Computed values

Zr2TiN in P63/mmc / r²SCAN / volume per atom 16.8 Å³ per atom
La3BiO6 in Ia-3, cubic / r²SCAN / D_calc 6.62 g/cm3 / energy relative to competing phases 51 meV atom⁻¹ / cohesive energy (E_coh) 6.17 eV per atom
CaCu4P3 in P4/mmm, tetragonal, (1 0 2) facet / r²SCAN / workfunction 4.37 eV
Na2Pt4Sb3 in Cmce, orthorhombic, (1 0 1) facet / r²SCAN / workfunction 4.07 eV
chalcopyrite CuGaTe2, temperature: 300 / r²SCAN+rVV10 / lattice contribution to the thermal conductivity at 300 K, maximized over direction (Boltzmann equation, r2SCAN functional) 13.21 W/(m·K) / r2SCAN-BTE orientationally averaged lattice thermal conductivity at 300 K in the isotopically pure limit 13.47 W/(m·K) / four-phonon scattering rate of heat-carrying phonons normalized to their total rate at 300 K (Boltzmann equation, r2SCAN functional) 15.7 % / phonon mean-free-path at a normalised accumulated thermal conductivity of 0.5 at 300 K (Peierls–Boltzmann equation, r²SCAN) 204.3 nm / lattice contribution to the thermal conductivity along a at 300 K (Boltzmann transport, r2SCAN functional) 13.21 W/(m·K) / BTE-calculated b-direction phonon thermal conductivity κph at 300 K in r2SCAN 13.21 W/(m·K); vs measured: thermal conductivity = 0.064 W/(cm K), or 6.4 W/(m K) (chalcopyrite)
LiSnP in R-3m / r²SCAN / D_calc 4.19 g/cm3 / energy relative to competing phases 24 meV atom⁻¹ / cohesive energy (E_coh) 3.14 eV per atom / DOS(EF) 0.04 per eV per atom
Ti2V3C5 in C2/m / r²SCAN / D_calc 5.48 g/cm3 / energy relative to competing phases 45 meV atom⁻¹ / cohesive energy (E_coh) 6.86 eV per atom / DOS(EF) 0.44 per eV per atom
BiScTeO6 in P-31c, trigonal / r²SCAN's bands fitted to HSE06's (with spin-orbit coupling) / energy gap Eg of the band structure used, at the HSE06+SOC level 3.10 eV